Relaxed structures from a DFT study of Mn at the coincidence interface of Mo(110) with two sheets of graphene

They can include metastable forms and reference structures, such as a clean host or a free molecule. Learned potentials proposed many of the starting structures, and made any amorphous part.

A periodic cell (C88MnMo95, net moment 3.3 μB), relaxed in r2SCAN+rVV10 with the first 60 atoms held:
184
Lattice="1.8149 10.2666 0 -9.9819 5.1333 0 1.5356 -0.8638 19.158" pbc="T T T"
C -5.473 10.73 13.515
C -4.086 11.024 13.556
C -4.894 8.398 13.664
C -3.52 8.694 13.7
C -5.863 9.403 13.68
C -3.122 10.023 13.72
C -6.438 11.729 13.681
C -6.036 13.057 13.738
C -4.665 13.352 13.743
C -3.699 12.345 13.768
C -5.284 7.086 13.942
C -6.088 4.4 14.004
C 2.191 6.304 14.019
C -2.564 7.698 13.98
C -7.204 9.109 14.049
C -6.99 14.052 14.034
C -4.173 2.376 14.132
C -4.732 4.732 14.127
C -8.411 5.111 14.133
C -7.046 5.419 14.098
C -4.325 6.07 14.054
C -2.96 6.374 14.087
C -6.639 6.76 14.107
C -1.772 10.313 14.091
C 1.794 4.966 14.169
C 1.209 7.289 14.19
C -7.604 7.77 14.231
C -1.184 7.99 14.183
C 1.611 8.627 14.218
C -0.783 9.33 14.216
C 0.599 0.989 14.321
C -1.795 1.696 14.327
C 0.995 2.318 14.279
C -3.769 3.719 14.279
C -2.386 4.034 14.284
C 0.403 4.657 14.289
C -1.989 5.363 14.285
C -0.193 6.996 14.263
C 0.618 9.624 14.3
C -1.373 11.651 14.26
C -0.797 0.695 14.408
C -1.396 3.029 14.396
C 0.005 3.324 14.389
C -0.593 5.658 14.356
Mo -6.158 7.075 16.447
Mo 1.085 1.962 16.542
Mo -7.962 4.524 16.469
Mo -5.227 4.489 16.457
Mo -2.489 4.467 16.54
Mo -3.43 7.044 16.461
Mo 2.043 7.047 16.482
Mo -0.707 7.073 16.534
Mo -7.042 9.609 16.457
Mo -4.327 9.641 16.536
Mo -1.64 9.649 16.503
Mo 1.114 9.608 16.546
Mo -5.235 12.199 16.531
Mo -2.529 12.222 16.48
Mo -1.604 1.899 16.568
Mo 0.206 4.518 16.552
Mo -3.154 2.802 1.748
Mo -0.414 2.796 1.743
Mo -9.499 5.364 1.741
Mo -6.787 5.374 1.731
Mo -4.063 5.374 1.742
Mo -1.326 5.365 1.743
Mo -7.683 7.934 1.727
Mo -4.967 7.938 1.734
Mo -2.232 7.929 1.748
Mo 0.488 7.935 1.747
Mo -8.59 10.505 1.742
Mo -5.872 10.502 1.729
Mo -3.15 10.498 1.741
Mo -0.426 10.502 1.747
Mo -6.778 13.069 1.734
Mo -4.059 13.068 1.738
Mo -1.337 1.526 3.968
Mo -7.684 4.083 3.956
Mo -4.966 4.093 3.956
Mo -2.234 4.091 3.967
Mo 0.479 4.092 3.97
Mo -8.6 6.649 3.966
Mo -5.881 6.656 3.957
Mo -3.136 6.651 3.966
Mo -0.418 6.658 3.98
Mo -6.788 9.219 3.957
Mo -4.053 9.219 3.954
Mo -1.331 9.224 3.964
Mo 1.386 9.222 3.966
Mo -7.682 11.788 3.961
Mo -4.968 11.791 3.961
Mo -2.232 11.787 3.97
Mo -4.96 7.937 6.143
Mo -5.876 10.508 6.144
Mo 0.498 0.245 6.177
Mo -3.147 2.824 6.191
Mo -0.442 2.801 6.209
Mo -6.789 5.365 6.178
Mo -4.06 5.373 6.171
Mo -1.343 5.362 6.232
Mo 1.378 5.376 6.203
Mo -7.715 7.939 6.184
Mo -2.232 7.941 6.196
Mo 0.477 7.92 6.189
Mo -3.131 10.52 6.168
Mo -0.393 10.497 6.223
Mo -6.801 13.089 6.2
Mo -4.041 13.083 6.17
Mo -1.356 1.556 8.308
Mo -4.938 4.074 8.334
Mo -5.884 6.643 8.304
Mo -6.767 9.183 8.304
Mo -4.081 9.25 8.301
Mo -4.95 11.815 8.301
Mo -7.657 4.096 8.369
Mo -2.222 4.133 8.374
Mo 0.489 4.106 8.406
Mo -8.634 6.659 8.384
Mo -3.163 6.673 8.354
Mo -0.39 6.696 8.409
Mo -1.387 9.224 8.377
Mn 1.379 9.227 8.365
Mo -7.663 11.75 8.387
Mo -2.207 11.765 8.371
C -5.805 7.952 10.44
C -4.999 10.579 10.427
C -4.402 8.247 10.488
C -6.799 8.956 10.547
C -4.003 9.575 10.535
C -6.402 10.289 10.476
C -4.603 11.915 10.527
C -5.603 12.917 10.54
C -7.016 3.986 10.618
C -5.61 4.278 10.614
C -5.208 5.617 10.558
C -6.207 6.614 10.554
C -3.418 7.238 10.627
C -8.187 8.637 10.616
C -2.609 9.89 10.576
C -7.38 11.297 10.643
C -3.206 12.216 10.637
C -4.624 3.288 10.75
C 0.821 4.505 10.738
C -3.816 5.912 10.669
C 1.228 5.852 10.674
C -7.602 6.311 10.685
C -2.04 7.548 10.66
C -1.631 8.891 10.735
C -6.995 12.631 10.696
C -8.007 4.973 10.78
C -1.084 6.533 10.81
C 0.276 6.869 10.843
C -8.586 7.299 10.816
C -2.216 11.23 10.764
C -2.854 4.904 10.925
C -3.26 3.581 11.031
C -0.527 4.193 11.017
C -1.49 5.206 10.972
C 0.676 8.184 11.09
C 2.04 8.486 11.056
C -0.29 9.194 11.072
C 2.44 9.808 11.121
C -0.875 11.521 11.149
C 0.053 1.873 11.188
C -0.338 0.542 11.31
C -2.3 2.584 11.261
C -0.917 2.878 11.267
C 0.094 10.515 11.278
Mo -6.165 3.218 18.649
Mo -7.051 5.781 18.641
Mo -4.332 5.793 18.637
Mo -5.226 8.356 18.643
Mo 0.21 0.65 18.71
Mo -3.45 3.214 18.68
Mo -0.7 3.22 18.723
Mo 2.046 3.226 18.669
Mo -1.612 5.786 18.698
Mo 1.133 5.794 18.675
Mo -2.513 8.341 18.672
Mo 0.204 8.347 18.683
Mo 2.922 8.357 18.673
Mo -6.144 10.932 18.653
Mo -3.437 10.906 18.664
Mo -0.724 10.906 18.689

A slab (C88Mo96), relaxed in r2SCAN+rVV10 with the first 60 atoms held:
184
Lattice="1.8149 10.2666 0 -9.9819 5.1333 0 0 0 30.06" pbc="T T F"
C -5.473 10.73 9.573
C -4.086 11.024 9.614
C -4.894 8.398 9.722
C -5.863 9.403 9.737
C -6.439 11.729 9.739
C -3.52 8.694 9.757
C -3.122 10.023 9.778
C -3.699 12.345 9.825
C -6.036 13.057 9.795
C -4.665 13.352 9.801
C -5.284 7.086 10
C -2.564 7.698 10.038
C -6.088 4.4 10.062
C -4.325 6.07 10.112
C -2.96 6.374 10.145
C -7.204 9.109 10.107
C -1.772 10.313 10.148
C -7.791 11.437 10.077
C -6.99 14.052 10.092
C -4.173 2.376 10.19
C -4.732 4.732 10.185
C -8.411 5.111 10.191
C -7.046 5.419 10.156
C -6.639 6.76 10.165
C 1.209 7.289 10.248
C -1.184 7.99 10.241
C -8.188 10.099 10.226
C -3.769 3.719 10.337
C -2.386 4.034 10.342
C 0.404 4.656 10.347
C -1.989 5.363 10.343
C -0.193 6.996 10.321
C -8.987 7.451 10.337
C -7.604 7.77 10.289
C -0.783 9.329 10.274
C -1.373 11.651 10.318
C -8.371 13.761 10.276
C -1.795 1.696 10.385
C 0.005 3.324 10.447
C -0.593 5.658 10.414
C -9.383 6.122 10.379
C 0.618 9.624 10.358
C -0.797 0.695 10.466
C -1.396 3.029 10.454
Mo -7.962 4.524 12.527
Mo -5.227 4.489 12.514
Mo -3.43 7.044 12.519
Mo -6.158 7.075 12.505
Mo -7.042 9.609 12.515
Mo -7.939 12.18 12.54
Mo -2.529 12.222 12.538
Mo -1.604 1.899 12.626
Mo -2.489 4.467 12.597
Mo 0.206 4.518 12.61
Mo -8.897 7.095 12.6
Mo -0.707 7.073 12.592
Mo -4.327 9.641 12.594
Mo -1.64 9.649 12.56
Mo 1.114 9.608 12.604
Mo -5.234 12.199 12.589
C -4.363 9.905 6.482
C -2.989 10.214 6.549
C -6.719 10.605 6.541
C -5.344 10.913 6.474
C -4.941 12.243 6.546
C -4.766 8.577 6.567
C -2.011 9.207 6.619
C -7.697 11.612 6.605
C -7.294 12.942 6.635
C -5.92 13.248 6.634
C 0.915 6.172 6.72
C -0.064 7.178 6.725
C -3.788 7.572 6.665
C -2.414 7.878 6.66
C -6.139 8.273 6.667
C 0.338 8.508 6.723
C -7.119 9.278 6.66
C -0.641 9.514 6.724
C -2.588 11.541 6.657
C -3.569 12.547 6.652
C -8.271 13.946 6.744
C -3.037 1.578 6.833
C -4.985 3.604 6.801
C -7.335 4.305 6.774
C -5.963 4.611 6.817
C 0.515 4.847 6.841
C -5.561 5.941 6.829
C -4.188 6.249 6.804
C -6.538 6.949 6.809
C -1.437 6.873 6.762
C -8.486 8.975 6.831
C -0.241 10.839 6.842
C -0.683 0.877 6.938
C -3.615 3.912 6.912
C -0.857 4.543 6.946
C -9.685 5.005 6.864
C -3.212 5.243 6.897
C -8.311 5.31 6.872
C -1.837 5.548 6.885
C -7.909 6.641 6.902
C -8.887 7.648 6.943
C -0.28 2.207 7.001
C -2.636 2.905 6.95
C -1.261 3.213 7.007
Mo -6.164 3.214 14.708
Mo -3.447 3.212 14.74
Mo -7.05 5.778 14.701
Mo -4.333 5.789 14.698
Mo -2.513 8.336 14.733
Mo 0.204 8.344 14.741
Mo -7.935 8.355 14.732
Mo -5.224 8.352 14.702
Mo -8.848 10.924 14.735
Mo -6.143 10.928 14.714
Mo -3.435 10.903 14.725
Mo -0.723 10.903 14.748
Mo -7.06 13.487 14.734
Mo -0.7 3.216 14.78
Mo -9.772 5.779 14.768
Mo -1.611 5.782 14.761
Mo -1.617 1.932 16.973
Mo -7.956 4.494 16.957
Mo -5.246 4.502 16.956
Mo -2.527 4.503 16.963
Mo 0.213 4.497 16.97
Mo -8.859 7.061 16.963
Mo -6.142 7.062 16.954
Mo -3.431 7.068 16.956
Mo -0.698 7.061 16.97
Mo -7.048 9.63 16.96
Mo -4.335 9.631 16.953
Mo -1.615 9.628 16.967
Mo 1.109 9.633 16.971
Mo -7.958 12.2 16.965
Mo -5.238 12.197 16.955
Mo -2.525 12.2 16.964
Mo -6.149 3.217 19.192
Mo -3.429 3.215 19.194
Mo -0.702 3.214 19.19
Mo -9.776 5.781 19.192
Mo -7.054 5.782 19.192
Mo -4.333 5.781 19.192
Mo -1.611 5.781 19.191
Mo -7.958 8.347 19.193
Mo -5.238 8.346 19.191
Mo -2.52 8.348 19.19
Mo 0.205 8.347 19.197
Mo -8.866 10.913 19.197
Mo -6.144 10.914 19.191
Mo -3.429 10.915 19.191
Mo -0.706 10.915 19.198
Mo -7.053 13.48 19.19
Mo -1.61 1.93 21.426
Mo -7.962 4.499 21.427
Mo -5.241 4.498 21.426
Mo -2.518 4.496 21.427
Mo 0.205 4.498 21.426
Mo -8.87 7.065 21.427
Mo -6.146 7.064 21.426
Mo -3.426 7.062 21.426
Mo -0.704 7.065 21.428
Mo -7.053 9.629 21.426
Mo -4.332 9.63 21.425
Mo -1.611 9.632 21.428
Mo 1.113 9.63 21.428
Mo -7.962 12.196 21.428
Mo -5.241 12.198 21.425
Mo -2.519 12.199 21.427
Mo -6.149 3.215 23.557
Mo -3.426 3.215 23.555
Mo -0.703 3.214 23.556
Mo -9.778 5.781 23.555
Mo -7.056 5.779 23.556
Mo -4.332 5.782 23.556
Mo -1.61 5.781 23.555
Mo -7.962 8.346 23.554
Mo -5.239 8.347 23.556
Mo -2.519 8.349 23.556
Mo 0.205 8.347 23.555
Mo -8.869 10.913 23.554
Mo -6.146 10.913 23.555
Mo -3.427 10.915 23.555
Mo -0.704 10.915 23.555
Mo -7.053 13.48 23.556

A slab (C88MnMo95, net moment 3.4 μB), relaxed in r2SCAN+rVV10 with the first 60 atoms held:
184
Lattice="1.8149 10.2666 0 -9.9819 5.1333 0 0 0 30.06" pbc="T T F"
C -5.473 10.73 9.573
C -4.086 11.024 9.614
C -4.894 8.398 9.722
C -5.863 9.403 9.737
C -6.438 11.729 9.739
C -3.52 8.694 9.757
C -3.122 10.023 9.778
C -3.699 12.345 9.825
C -6.036 13.057 9.795
C -4.665 13.352 9.801
C -5.284 7.086 10
C -2.564 7.698 10.038
C -6.088 4.4 10.061
C -4.325 6.07 10.112
C -2.96 6.374 10.145
C -7.204 9.109 10.107
C -1.772 10.313 10.148
C -7.791 11.437 10.077
C -6.99 14.052 10.092
C -4.173 2.376 10.19
C -4.732 4.732 10.185
C -8.411 5.111 10.191
C -7.046 5.419 10.156
C -6.639 6.76 10.165
C 1.209 7.289 10.248
C -1.184 7.99 10.241
C -8.188 10.099 10.226
C -3.769 3.719 10.337
C -2.386 4.034 10.342
C 0.403 4.657 10.347
C -1.989 5.363 10.343
C -0.193 6.996 10.321
C -8.987 7.451 10.337
C -7.604 7.77 10.289
C -0.783 9.33 10.274
C -1.373 11.651 10.318
C -8.371 13.76 10.276
C -1.795 1.696 10.385
C 0.005 3.324 10.447
C -0.593 5.658 10.414
C -9.383 6.122 10.379
C 0.618 9.624 10.358
C -0.797 0.695 10.466
C -1.396 3.029 10.454
Mo -7.962 4.524 12.526
Mo -5.227 4.489 12.514
Mo -3.43 7.044 12.519
Mo -6.158 7.075 12.505
Mo -7.042 9.609 12.515
Mo -7.939 12.18 12.54
Mo -2.529 12.222 12.537
Mo -1.604 1.899 12.626
Mo -2.489 4.467 12.597
Mo 0.206 4.518 12.61
Mo -8.897 7.095 12.6
Mo -0.707 7.073 12.592
Mo -4.327 9.641 12.594
Mo -1.64 9.649 12.56
Mo 1.114 9.608 12.603
Mo -5.235 12.199 12.588
C -4.235 9.551 6.505
C -5.216 10.558 6.474
C -4.812 11.889 6.507
C -4.637 8.224 6.608
C -1.884 8.853 6.637
C -2.86 9.859 6.554
C -6.59 10.25 6.554
C -2.459 11.188 6.625
C -7.568 11.257 6.604
C -3.439 12.194 6.606
C -7.166 12.587 6.596
C -5.791 12.894 6.577
C -7.206 3.952 6.706
C 0.065 6.824 6.745
C -3.659 7.22 6.712
C -2.286 7.525 6.705
C -6.009 7.92 6.695
C 0.467 8.153 6.709
C -6.989 8.925 6.685
C -0.512 9.16 6.708
C -8.937 10.951 6.739
C -8.142 13.592 6.697
C -4.855 3.252 6.753
C -5.834 4.258 6.768
C -8.183 4.957 6.807
C -5.433 5.586 6.819
C -4.06 5.895 6.827
C -1.308 6.52 6.802
C -6.409 6.594 6.808
C -8.357 8.621 6.843
C -0.111 10.487 6.796
C -1.092 11.492 6.788
C -7.741 14.918 6.798
C -0.553 0.523 6.88
C -2.507 2.551 6.912
C -3.486 3.558 6.884
C 0.645 4.493 6.861
C -3.083 4.888 6.907
C -1.709 5.194 6.912
C -7.781 6.285 6.868
C -8.759 7.292 6.922
C -0.151 1.852 6.961
C -1.132 2.858 6.983
C -0.728 4.188 6.957
Mo -6.162 3.216 14.708
Mo -3.446 3.212 14.741
Mo -7.051 5.777 14.699
Mo -4.331 5.79 14.696
Mo -2.511 8.337 14.735
Mo 0.204 8.344 14.737
Mo -7.936 8.356 14.733
Mo -5.225 8.352 14.702
Mo -8.848 10.924 14.734
Mo -6.141 10.929 14.712
Mo -3.436 10.903 14.722
Mo -0.723 10.904 14.746
Mo -7.061 13.487 14.737
Mo -0.7 3.216 14.781
Mo -9.772 5.779 14.768
Mo -1.61 5.783 14.761
Mo -1.615 1.933 16.977
Mo -7.954 4.498 16.954
Mo -5.248 4.503 16.954
Mo -2.526 4.504 16.963
Mo 0.212 4.497 16.974
Mo -8.859 7.06 16.963
Mo -6.139 7.062 16.952
Mo -3.433 7.066 16.953
Mo -0.694 7.059 16.973
Mo -7.052 9.633 16.96
Mo -4.336 9.634 16.951
Mo -1.616 9.626 16.961
Mo 1.105 9.636 16.974
Mo -7.956 12.203 16.958
Mo -5.238 12.196 16.952
Mo -2.521 12.199 16.964
Mo -6.148 3.219 19.184
Mo -3.431 3.221 19.191
Mo -0.702 3.215 19.188
Mo -9.769 5.781 19.19
Mo -7.058 5.784 19.194
Mo -4.328 5.781 19.194
Mo -1.617 5.783 19.189
Mo -7.955 8.344 19.19
Mo -5.239 8.346 19.183
Mo 0.205 8.348 19.194
Mo -2.517 8.354 19.183
Mo -8.867 10.909 19.202
Mo -6.146 10.913 19.189
Mo -3.426 10.918 19.189
Mo -0.705 10.921 19.203
Mo -7.055 13.477 19.184
Mo -1.617 1.923 21.404
Mo -7.955 4.494 21.415
Mo -5.242 4.502 21.41
Mo 0.212 4.507 21.404
Mo -6.144 7.061 21.41
Mo -3.431 7.07 21.414
Mo -0.712 7.071 21.425
Mo -7.047 9.62 21.425
Mo -4.326 9.631 21.418
Mo -1.606 9.636 21.428
Mo 1.122 9.626 21.425
Mo -7.966 12.195 21.428
Mo -5.246 12.2 21.419
Mo -2.525 12.21 21.425
Mo -2.496 4.482 21.452
Mo -8.891 7.081 21.452
Mo -3.496 3.238 23.543
Mo -9.742 5.723 23.54
Mo -1.644 5.842 23.54
Mo -7.891 8.326 23.542
Mo 0.205 8.349 23.544
Mo -8.897 10.885 23.534
Mo -6.14 10.915 23.544
Mo -3.431 10.916 23.544
Mo -0.675 10.945 23.534
Mo -6.156 3.213 23.555
Mo -7.045 5.769 23.554
Mo -4.342 5.794 23.554
Mo -5.23 8.351 23.555
Mo -2.503 8.369 23.558
Mo -7.069 13.462 23.559
Mn -0.702 3.215 23.679

A slab (C88MnMo95, net moment 3 μB), relaxed in r2SCAN+rVV10 with the first 60 atoms held:
184
Lattice="1.8149 10.2666 0 -9.9819 5.1333 0 0 0 30.06" pbc="T T F"
C -5.473 10.73 9.573
C -4.086 11.024 9.614
C -4.894 8.398 9.722
C -5.863 9.403 9.737
C -6.438 11.729 9.739
C -3.52 8.694 9.757
C -3.122 10.023 9.778
C -3.699 12.345 9.825
C -6.036 13.057 9.795
C -4.665 13.352 9.801
C -5.284 7.086 10
C -2.564 7.698 10.038
C -6.088 4.4 10.061
C -4.325 6.07 10.112
C -2.96 6.374 10.145
C -7.204 9.109 10.107
C -1.772 10.313 10.148
C -7.791 11.437 10.077
C -6.99 14.052 10.092
C -4.173 2.376 10.19
C -4.732 4.732 10.185
C -8.411 5.111 10.191
C -7.046 5.419 10.156
C -6.639 6.76 10.165
C 1.209 7.289 10.248
C -1.184 7.99 10.241
C -8.188 10.099 10.226
C -3.769 3.719 10.337
C -2.386 4.034 10.342
C 0.403 4.657 10.347
C -1.989 5.363 10.343
C -0.193 6.996 10.321
C -8.987 7.451 10.337
C -7.604 7.77 10.289
C -0.783 9.33 10.274
C -1.373 11.651 10.318
C -8.371 13.76 10.276
C -1.795 1.696 10.385
C 0.005 3.324 10.447
C -0.593 5.658 10.414
C -9.383 6.122 10.379
C 0.618 9.624 10.358
C -0.797 0.695 10.466
C -1.396 3.029 10.454
Mo -7.962 4.524 12.526
Mo -5.227 4.489 12.514
Mo -3.43 7.044 12.519
Mo -6.158 7.075 12.505
Mo -7.042 9.609 12.515
Mo -7.939 12.18 12.54
Mo -2.529 12.222 12.537
Mo -1.604 1.899 12.626
Mo -2.489 4.467 12.597
Mo 0.206 4.518 12.61
Mo -8.897 7.095 12.6
Mo -0.707 7.073 12.592
Mo -4.327 9.641 12.594
Mo -1.64 9.649 12.56
Mo 1.114 9.608 12.603
Mo -5.235 12.199 12.588
C -4.403 9.688 6.498
C -5.384 10.695 6.482
C -4.981 12.026 6.53
C -4.806 8.36 6.595
C -2.052 8.99 6.63
C -3.029 9.996 6.551
C -6.759 10.387 6.564
C -2.627 11.325 6.638
C -7.736 11.394 6.623
C -3.608 12.331 6.627
C -7.334 12.724 6.631
C -5.96 13.031 6.614
C -7.375 4.089 6.746
C 0.876 5.955 6.747
C -0.103 6.961 6.749
C -3.827 7.356 6.693
C -2.454 7.661 6.687
C -6.178 8.056 6.694
C 0.298 8.29 6.728
C -7.158 9.062 6.69
C -0.681 9.297 6.722
C -8.31 13.729 6.734
C -5.024 3.388 6.775
C -6.002 4.394 6.794
C -8.351 5.093 6.85
C -5.601 5.724 6.83
C -4.228 6.032 6.82
C -6.578 6.731 6.82
C -1.477 6.657 6.79
C -0.28 10.623 6.824
C -1.261 11.628 6.811
C -7.91 15.055 6.843
C -0.723 0.66 6.919
C -2.676 2.688 6.933
C -3.655 3.694 6.898
C 0.476 4.63 6.867
C -3.252 5.025 6.905
C -1.878 5.331 6.906
C -7.949 6.423 6.897
C -8.927 7.43 6.946
C -8.525 8.758 6.854
C -0.32 1.989 6.992
C -1.301 2.995 7.003
C -0.897 4.325 6.962
Mo -6.163 3.215 14.707
Mo -3.447 3.212 14.74
Mo -7.05 5.778 14.701
Mo -4.333 5.789 14.697
Mo -2.512 8.335 14.733
Mo 0.204 8.344 14.741
Mo -7.934 8.356 14.734
Mo -5.223 8.353 14.701
Mo -8.848 10.924 14.734
Mo -6.143 10.928 14.716
Mo -3.435 10.903 14.724
Mo -0.723 10.904 14.748
Mo -7.06 13.487 14.733
Mo -0.7 3.216 14.78
Mo -9.772 5.779 14.767
Mo -1.611 5.783 14.761
Mo -5.236 12.199 16.95
Mo -1.614 1.934 16.974
Mo -7.956 4.495 16.958
Mo -5.245 4.501 16.956
Mo -2.526 4.502 16.961
Mo 0.213 4.499 16.969
Mo -8.861 7.059 16.959
Mo -6.139 7.061 16.953
Mo -3.435 7.071 16.959
Mo -0.694 7.058 16.974
Mo -7.048 9.631 16.96
Mo -4.334 9.63 16.952
Mo -1.614 9.629 16.965
Mo 1.109 9.634 16.971
Mo -7.959 12.202 16.963
Mo -2.526 12.199 16.966
Mo -6.149 3.221 19.19
Mo -3.428 3.218 19.194
Mo -0.702 3.214 19.188
Mo -9.774 5.778 19.189
Mo -7.054 5.783 19.186
Mo -4.33 5.78 19.19
Mo -1.611 5.782 19.188
Mo -7.958 8.346 19.176
Mo -2.519 8.348 19.187
Mo 0.202 8.35 19.195
Mo -5.251 8.356 19.206
Mo -8.852 10.904 19.212
Mo -6.141 10.916 19.173
Mo -3.427 10.917 19.189
Mo -0.707 10.914 19.198
Mo -7.051 13.48 19.184
Mo -1.61 1.928 21.428
Mo -7.961 4.5 21.428
Mo -5.245 4.499 21.421
Mo -2.517 4.498 21.429
Mo 0.203 4.497 21.418
Mo -8.848 7.09 21.416
Mo -6.149 7.062 21.416
Mo -3.422 7.066 21.424
Mo -0.705 7.063 21.426
Mn -7.053 9.63 21.386
Mo -4.328 9.633 21.417
Mo -1.611 9.632 21.43
Mo 1.118 9.63 21.422
Mo -7.958 12.2 21.418
Mo -5.26 12.175 21.415
Mo -2.518 12.203 21.427
Mo -4.329 5.785 23.546
Mo 0.205 8.346 23.545
Mo -5.281 8.378 23.494
Mo -8.827 10.883 23.493
Mo -6.152 3.223 23.555
Mo -3.427 3.223 23.552
Mo -0.692 3.198 23.55
Mo -9.774 5.775 23.554
Mo -7.07 5.785 23.558
Mo -1.607 5.782 23.551
Mo -7.979 8.321 23.562
Mo -2.521 8.349 23.552
Mo -6.127 10.938 23.563
Mo -3.437 10.933 23.55
Mo -0.701 10.91 23.551
Mo -7.037 13.477 23.558

A slab (C88MnMo96, net moment 5.6 μB), relaxed in r2SCAN+rVV10 with the first 60 atoms held:
185
Lattice="1.8149 10.2666 0 -9.9819 5.1333 0 0 0 30.06" pbc="T T F"
C -5.473 10.73 9.573
C -4.086 11.024 9.614
C -4.894 8.398 9.722
C -5.863 9.403 9.737
C -6.438 11.729 9.739
C -3.52 8.694 9.757
C -3.122 10.023 9.778
C -3.699 12.345 9.825
C -6.036 13.057 9.795
C -4.665 13.352 9.801
C -5.284 7.086 10
C -2.564 7.698 10.038
C -6.088 4.4 10.061
C -4.325 6.07 10.112
C -2.96 6.374 10.145
C -7.204 9.109 10.107
C -1.772 10.313 10.148
C -7.791 11.437 10.077
C -6.99 14.052 10.092
C -4.173 2.376 10.19
C -4.732 4.732 10.185
C -8.411 5.111 10.191
C -7.046 5.419 10.156
C -6.639 6.76 10.165
C 1.209 7.289 10.248
C -1.184 7.99 10.241
C -8.188 10.099 10.226
C -3.769 3.719 10.337
C -2.386 4.034 10.342
C 0.403 4.657 10.347
C -1.989 5.363 10.343
C -0.193 6.996 10.321
C -8.987 7.451 10.337
C -7.604 7.77 10.289
C -0.783 9.33 10.274
C -1.373 11.651 10.318
C -8.371 13.76 10.276
C -1.795 1.696 10.385
C 0.005 3.324 10.447
C -0.593 5.658 10.414
C -9.383 6.122 10.379
C 0.618 9.624 10.358
C -0.797 0.695 10.466
C -1.396 3.029 10.454
Mo -7.962 4.524 12.526
Mo -5.227 4.489 12.514
Mo -3.43 7.044 12.519
Mo -6.158 7.075 12.505
Mo -7.042 9.609 12.515
Mo -7.939 12.18 12.54
Mo -2.529 12.222 12.537
Mo -1.604 1.899 12.626
Mo -2.489 4.467 12.597
Mo 0.206 4.518 12.61
Mo -8.897 7.095 12.6
Mo -0.707 7.073 12.592
Mo -4.327 9.641 12.594
Mo -1.64 9.649 12.56
Mo 1.114 9.608 12.603
Mo -5.235 12.199 12.588
Mn -3.693 12.464 4.592
C -4.62 9.637 6.497
C -4.216 10.97 6.499
C -6.579 11.676 6.54
C -5.203 11.983 6.534
C -3.637 8.636 6.572
C -2.261 8.944 6.606
C -5.994 9.337 6.58
C -6.976 10.344 6.594
C -1.854 10.271 6.647
C -2.833 11.278 6.617
C -7.549 12.684 6.63
C 1.062 7.242 6.692
C -4.037 7.314 6.705
C -1.286 7.941 6.696
C -6.391 8.016 6.74
C 0.086 8.249 6.712
C -4.799 13.316 6.666
C -7.147 14.012 6.728
C -4.247 2.342 6.778
C -5.233 3.355 6.774
C -7.591 4.055 6.754
C 0.663 5.914 6.776
C -3.059 6.312 6.822
C -1.686 6.615 6.799
C -5.41 7.012 6.772
C 0.489 9.576 6.778
C -8.34 10.042 6.764
C -0.489 10.581 6.795
C -8.121 15.015 6.84
C -1.903 1.639 6.936
C -2.879 2.647 6.928
C -4.831 4.683 6.866
C -3.459 4.986 6.916
C -7.186 5.377 6.869
C -0.707 5.612 6.881
C -5.811 5.686 6.854
C -8.161 6.382 6.94
C -7.759 7.713 6.889
C -8.738 8.717 6.912
C -0.531 1.946 7.013
C -0.127 3.278 7.016
C -2.481 3.979 6.984
C -1.108 4.284 6.994
C -9.534 6.074 6.959
Mo -6.164 3.215 14.708
Mo -3.447 3.212 14.74
Mo -7.05 5.778 14.701
Mo -4.333 5.789 14.698
Mo -2.513 8.336 14.732
Mo 0.204 8.344 14.741
Mo -7.935 8.355 14.732
Mo -5.224 8.352 14.702
Mo -8.848 10.924 14.735
Mo -6.142 10.929 14.714
Mo -3.435 10.903 14.724
Mo -0.723 10.903 14.747
Mo -7.06 13.487 14.734
Mo -0.7 3.216 14.78
Mo -9.772 5.78 14.768
Mo -1.611 5.782 14.76
Mo -1.616 1.932 16.972
Mo -7.956 4.495 16.957
Mo -5.246 4.502 16.955
Mo -2.526 4.503 16.963
Mo 0.214 4.497 16.97
Mo -8.859 7.061 16.963
Mo -6.141 7.063 16.954
Mo -3.431 7.068 16.955
Mo -0.698 7.061 16.969
Mo -7.048 9.631 16.96
Mo -4.335 9.632 16.953
Mo -1.614 9.628 16.967
Mo 1.109 9.633 16.971
Mo -7.957 12.2 16.964
Mo -5.238 12.198 16.954
Mo -2.525 12.2 16.964
Mo -6.149 3.217 19.192
Mo -3.429 3.216 19.193
Mo -0.702 3.215 19.19
Mo -9.775 5.781 19.191
Mo -7.053 5.782 19.192
Mo -4.333 5.782 19.191
Mo -1.611 5.781 19.19
Mo -7.957 8.348 19.193
Mo -5.238 8.346 19.191
Mo -2.519 8.349 19.189
Mo 0.205 8.348 19.196
Mo -8.866 10.914 19.197
Mo -6.144 10.914 19.19
Mo -3.428 10.916 19.191
Mo -0.706 10.915 19.198
Mo -7.053 13.481 19.19
Mo -1.61 1.931 21.426
Mo -7.961 4.5 21.426
Mo -5.241 4.498 21.426
Mo -2.518 4.497 21.426
Mo 0.205 4.499 21.426
Mo -8.869 7.066 21.427
Mo -6.146 7.065 21.425
Mo -3.425 7.063 21.426
Mo -0.703 7.066 21.428
Mo -7.053 9.629 21.426
Mo -4.331 9.631 21.425
Mo -1.61 9.632 21.427
Mo 1.113 9.63 21.428
Mo -7.961 12.197 21.427
Mo -5.24 12.199 21.425
Mo -2.519 12.2 21.426
Mo -6.148 3.216 23.556
Mo -3.425 3.216 23.554
Mo -0.702 3.215 23.555
Mo -9.777 5.782 23.555
Mo -7.055 5.78 23.555
Mo -4.331 5.783 23.555
Mo -1.61 5.781 23.554
Mo -7.961 8.347 23.554
Mo -5.239 8.348 23.556
Mo -2.519 8.349 23.555
Mo 0.205 8.348 23.555
Mo -8.869 10.913 23.554
Mo -6.145 10.914 23.555
Mo -3.426 10.915 23.555
Mo -0.703 10.916 23.554
Mo -7.053 13.48 23.556
